compound  space group  system  theory  remark  result  measured
As5 Ga4 In1  I4̄m2  -  r²SCAN+D3(BJ)-ATM  -  theoretical widest gap near the Fermi level 0.648 eV; theoretical gap between filled and empty levels 0.648 eV  Ga0.8In0.2As (alloy, F-43m): band gap = 1.13 eV (film, 300 K, direct, epitaxial single crystal on (100) GaAs, n = 1e17 to 1e18 cm-3, electroreflectance)
Al4 S1 Se5  Cm  -  PET-MAD-S 1.6 (machine-learned potential)  -  transverse speed of sound in a polycrystal 2.476 km/s; elastic Debye temperature 279.9 K  -
Hg2Zn7CdS4Se6  Cm  -  hybrid DFT (HSE06)  -  theoretical band gap 1.69 eV  -
B1 Rh6 Sc2  Fm3̄m  (111) facet, 9.1 Å film  r²SCAN+SOC  doubtful: it includes the strain energy of another functional's geometry  surface energy 2.26 J/m2  -
Al1 Rh1 U1  P6̄2m  Ni incorporated on the Rh sublattice (next to 6 Al and 3 U), 1 in 9  hybrid DFT (HSE06)  -  density of states within about 0.4 eV of the Fermi level 0.477 states/eV per atom; spin polarisation near the Fermi level 4.87 %; net spin moment of the cell 20.39 μB; largest spin moment on one atom 1.984 μB  -
D022 TaPd3  I4/mmm  Fe substituting for Pd (site 1 of 2), 1 in 27  DFT (r2SCAN)  doubtful: it includes the strain energy of another functional's geometry  substitution energy 1.06 eV  -
Mn2 Pd3  I4/mmm  -  DFT (r2SCAN)  not the ground state  net magnetic moment 1.86 μB/atom  -
Ag1 Br1 Cl5 Cs1 Ru1  P1  -  DFT-PBEsol  -  mean distance from Br to its nearest neighbour 2.468 Å  -
Au1 Sn1  Pm3̄m  (110) facet, 7.4 Å film  DFT (r2SCAN)  -  surface energy 0.40 J/m2  -
SrFeCoSi2  -  (100) film, about 12 Å thick, with Eu for the outermost Sr  DFT-PBEsol  -  net magnetic moment 0.57 μB/atom  -
Cd2 S2 Te1 Zn1  Imm2  (010) facet, 8.4 Å film  hybrid DFT (HSE06)  -  mean distance to the nearest neighbour 2.476 Å; distance between the film's outermost nuclei 6.865 Å; shortest distance between two atoms 2.341 Å  -
Co4 Cu1 Ni6 Ru1  I4/mmm  -  DFT-PBEsol  -  energy of mixing from Co2Ni3Cu and Co2Ni3Ru in the P4/mmm structure 39.09 meV/atom  -
Ag4 Au1 In1  P3m1  (112̄0) facet, 4.4 Å film  PET-OMat-S (machine-learned potential)  -  surface energy 0.68 J/m2  -
C2 Nb4 S1 Sn1  P6̄m2  neutral vacant Sn site, 32-atom cell  HSEsol  -  density of states within about 0.4 eV of the Fermi level 0.356 states/eV per atom  -
Nb2WAlC2  P3m1  neutral W vacancy (6-fold site), 48-atom cell, from the pure elements  hybrid DFT (HSE06)  doubtful: it includes the strain energy of another functional's geometry  formation energy 1.78 eV  -
As1 F5 K2 O1  I4mm  -  DFT (r2SCAN)  -  formation energy -2.55 eV/atom  -